First-principles data

Task: estimate the r²SCAN result for Ir on V's site in V2AlC (space group P63/mmc) (remark: not checked against measurements).
Answer: dissolution energy of Ir with elemental bulk Ir and V as reference states 1.42 eV

Task: estimate the r²SCAN result for an interstitial Ni atom (Ni<sub>i</sub>) in hafnium(IV) carbide (space group Fm-3m, cubic) (remark: not checked against measurements).
Answer: E<sub>sol</sub>(Ni) vs. bulk Ni 4.96 eV

Q: What does RPBE on r²SCAN geometries give for an interstitial Be atom (Be<sub>i</sub>) in tantalum(III) nitride (space group P-62m, hexagonal) (remark: not checked against measurements; may not be converged with the cell's size)?
A: The E<sub>sol</sub>(Be) vs. bulk Be is 4.64 eV.

Task: estimate the optB86b-vdW on r²SCAN geometries result for Zn replacing C (Zn<sub>C</sub>) in molybdenum monocarbide (space group P-6m2, hexagonal) (remark: not checked against measurements).
Answer: heat of solution of zinc (references: bulk Zn, diamond-phase carbon) 5.63 eV

Q: What does optB86b-vdW on r²SCAN geometries give for interstitial Ag in Ta2AlC (space group P63/mmc) (remark: not checked against measurements)?
A: The E<sub>sol</sub>(Ag) vs. bulk Ag is 2.15 eV.

Q: What does PBEsol on r²SCAN geometries give for interstitial V in amorphous Ru<sub>46</sub>W<sub>28</sub>N<sub>26</sub> (relaxed from the largest voids, mean over sites) (remark: not checked against measurements; a learned potential made the glass; the glass settled further at some sites)?
A: The E<sub>sol</sub> vs. bulk V is -1.05 eV.

Q: What does r²SCAN give for interstitial Y in amorphous Ni<sub>60</sub>Nb<sub>40</sub> (relaxed from the largest voids, mean over sites) (remark: not checked against measurements; a learned potential made the glass)?
A: The E<sub>sol</sub> vs. bulk Y is 1.26 eV and the dissolution energy at the saddle point of the lowest-barrier hop, relative to bulk Y is 3.04 eV.